Simulation summary

[HSE06] Sc3Ni2Zn (#123), -2.4% (100) biaxial strain: density of states within about 0.2 eV of the Fermi level = 0.489 states/eV per atom, energy relative to the unstrained cell = 7.702 meV/atom, mean in-plane stress, positive in tension = -3.546 GPa
[optB88-vdW] TaPd2 (Immm): density of states within about 0.2 eV of the Fermi level = 0.596 states/eV per atom, mean Fermi velocity = 5.133 10⁵ m/s, Drude plasma energy (mean over directions) = 5.354 eV, resistivity times mean free path, ρλ (mean over directions) = 9.754 10⁻¹⁶ Ω m²
[PBEsol] KFePb2O6 (#146) (remark: not the ground state): density of states within about 0.2 eV of the Fermi level = 0.268 states/eV per atom, spin polarisation near the Fermi level = 7.27 %, shear modulus (Hill average) = 29.17 GPa, Young's modulus (Hill average) = 77.90 GPa, elastic constant C11 = 164.6 GPa, elastic constant C12 = 100.8 GPa
[HSE12s] rhombohedral antimony, +3% biaxial strain parallel to (10-10), zero out-of-plane strain: density of states within about 0.2 eV of the Fermi level = 0.049 states/eV per atom, energy relative to the unstrained cell = 14.07 meV/atom, mean in-plane stress, positive in tension = 2.274 GPa
[WC] SrOsIrSe6 (#149): density of states within about 0.2 eV of the Fermi level = 0.584 states/eV per atom
[HSEsol+SOC] MoSiC2 (P63mc): density of states within about 0.2 eV of the Fermi level = 0.217 states/eV per atom
[MS-B86bl] Sr6AgN (C2/m): density of states within about 0.2 eV of the Fermi level = 0.769 states/eV per atom
[r²SCAN] Ti2W (#139), +3% (001) biaxial strain: density of states within about 0.2 eV of the Fermi level = 1.704 states/eV per atom, mean Fermi velocity = 2.571 10⁵ m/s, energy relative to the unstrained cell = 15.07 meV/atom, mean in-plane stress, positive in tension = 3.912 GPa
[r²SCAN] SrLa2 (#139): density of states within about 0.2 eV of the Fermi level = 1.200 states/eV per atom, mean Fermi velocity = 2.915 10⁵ m/s, Drude plasma energy (mean over directions) = 2.899 eV, Drude plasma energy (in the basal plane) = 3.246 eV, Drude plasma energy (along c) = 2.034 eV, resistivity times mean free path, ρλ (mean over directions) = 19.88 10⁻¹⁶ Ω m²
[PBEsol] Ba3InO (Pm-3m), +2% biaxial strain in the (001) plane: density of states within about 0.2 eV of the Fermi level = 0.922 states/eV per atom, Drude plasma energy (mean over directions) = 3.169 eV, Drude plasma energy (in the basal plane) = 3.146 eV, Drude plasma energy (along c) = 3.215 eV, resistivity times mean free path, ρλ (mean over directions) = 17.23 10⁻¹⁶ Ω m², resistivity times mean free path, ρλ (in the basal plane) = 17.62 10⁻¹⁶ Ω m²
[SOGGA11] ReMoB2 (Amm2): density of states within about 0.2 eV of the Fermi level = 0.470 states/eV per atom, mean Fermi velocity = 5.794 10⁵ m/s
[r²SCAN] IrAg7 (Fm-3m), +1.5% biaxial strain in the (001) plane: density of states within about 0.2 eV of the Fermi level = 0.358 states/eV per atom, energy relative to the unstrained cell = 2.170 meV/atom, mean in-plane stress, positive in tension = 1.273 GPa
[LDA (VWN)] LaNi3Zn2 (#65): density of states within about 0.2 eV of the Fermi level = 0.641 states/eV per atom
[PBEsol] Ti2TaNbN4 (#156): density of states within about 0.2 eV of the Fermi level = 0.453 states/eV per atom, shear modulus (Hill average) = 53.17 GPa, Young's modulus (Hill average) = 148.0 GPa, elastic constant C11 = 295.7 GPa, elastic constant C12 = 176.5 GPa, elastic constant C13 = 188.4 GPa
[HSE06] MnNi4 (#71) (remark: doubtful: it relaxed to a cell whose proportions differ from the given one's by over 8%): density of states within about 0.2 eV of the Fermi level = 0.236 states/eV per atom, spin polarisation near the Fermi level = -9.58 %, largest spin moment on one atom = 4.039 μB; vs observed: Ni0.8Mn0.2 (alloy): ordered moment = 0.98 μB (for Mn, 96 K, in 20 kOe field, neutron diffuse scattering)
[LDA] HfTaSi2CGe3 (#8): density of states within about 0.2 eV of the Fermi level = 0.398 states/eV per atom
[HSE06] MgSn5 (P-62m), +2.25% uniaxial strain along [0001] (remark: doubtful: differences from other cells or methods may come from unequal k-meshes, smearings or other settings): density of states within about 0.2 eV of the Fermi level = 0.530 states/eV per atom
[rVV10] Li2Al2SeTe3 (#156): density of states within about 0.2 eV of the Fermi level = 0.955 states/eV per atom
[AM05] SrPtSi3 (#107): density of states within about 0.2 eV of the Fermi level = 0.298 states/eV per atom
[PBEsol] TaTi2SiC4 (#156): density of states within about 0.2 eV of the Fermi level = 0.288 states/eV per atom, shear modulus (Hill average) = 60.65 GPa, Young's modulus (Hill average) = 164.5 GPa, elastic constant C11 = 299.1 GPa, elastic constant C12 = 131.9 GPa, elastic constant C13 = 140.2 GPa
[HSE06] Hf2RuCu (Fm-3m): density of states within about 0.2 eV of the Fermi level = 0.503 states/eV per atom, mean Fermi velocity = 4.156 10⁵ m/s
[HSE06] BaLaIr2Ge6 (Amm2), on the lattice of BaSrIr2Ge6: density of states within about 0.2 eV of the Fermi level = 0.253 states/eV per atom
[HISS] Sc3CuAl2 (P4/mmm): density of states within about 0.2 eV of the Fermi level = 0.387 states/eV per atom
[PBEsol] YO2 (#2): density of states within about 0.2 eV of the Fermi level = 0.467 states/eV per atom
[AM05] MgIr2Ga (#123), -0.75% (100) biaxial strain: density of states within about 0.2 eV of the Fermi level = 0.302 states/eV per atom, mean Fermi velocity = 8.123 10⁵ m/s
[LDA] Ta2Nb2CN (#156), +2% (0001) biaxial strain: density of states within about 0.2 eV of the Fermi level = 0.397 states/eV per atom, energy relative to the unstrained cell = 16.49 meV/atom, mean in-plane stress, positive in tension = 9.651 GPa
[r²SCAN+D3(BJ)] Hf2V3Pt (#166), +1.5% uniaxial deformation along [0001], cell otherwise fixed: density of states within about 0.2 eV of the Fermi level = 0.755 states/eV per atom, energy relative to the unstrained cell = 3.675 meV/atom, uniaxial stress, positive in tension = 4.926 GPa
[BEEF-vdW] W2TiSiC4 (#156), +1% (0001) biaxial strain: density of states within about 0.2 eV of the Fermi level = 0.496 states/eV per atom, energy relative to the unstrained cell = 2.253 meV/atom, mean in-plane stress, positive in tension = 2.874 GPa
[PBEsol] ErPtBi (#216), -2% (001) biaxial strain (remark: doubtful): density of states within about 0.2 eV of the Fermi level = 2.731 states/eV per atom, energy relative to the unstrained cell = 9.184 meV/atom
[LDA] Ti2Sn (P63/mmc), -1.5% biaxial strain in the (0001) plane: density of states within about 0.2 eV of the Fermi level = 0.577 states/eV per atom, energy relative to the unstrained cell = 9.573 meV/atom, mean in-plane stress, positive in tension = -5.471 GPa
[r²SCAN] CaRh2GaGe (#107): density of states within about 0.2 eV of the Fermi level = 0.393 states/eV per atom, Drude plasma energy (mean over directions) = 4.480 eV, Drude plasma energy (in the basal plane) = 4.005 eV, Drude plasma energy (along c) = 5.305 eV, resistivity times mean free path, ρλ (mean over directions) = 15.03 10⁻¹⁶ Ω m², resistivity times mean free path, ρλ (in the basal plane) = 17.53 10⁻¹⁶ Ω m²
[r²SCAN+rVV10] YTiNi4Ga2 (#187), with the lattice vectors of YScNi4Ga2: density of states within about 0.2 eV of the Fermi level = 0.707 states/eV per atom